Calculated properties

When triclinic TiNb$_2$Mo$_6$ in P$\bar{1}$, no. 2 is calculated with r2SCAN (remark: metallic, and in good metals electrons carry most of the heat), the Pugh's ductility index (B/G) is 2.66, the longitudinal sound velocity is 6.09 km/s, the shear sound velocity is 3.05 km/s, the average sound speed v$_{avg}$ is 3.42 km/s, the Debye temperature (Θ$_D$) is 403 K and the minimum lattice thermal conductivity κ$_{min}$ is 1.1 W/m-K.
When the 99Ru Mössbauer spectrum of RuBr2F6 in P-1 is calculated with r2SCAN+rVV10, the Ru isomer shift relative to Ru metal is 0.08 mm/s, the Ru Mössbauer quadrupole coupling constant e²qQ is -0.15 mm/s, the EFG tensor eigenvalue V$_{zz}$ for Ru is -2.00 ×10²¹ V/m² and the asymmetry parameter of the electric field gradient at Ru is 0.35.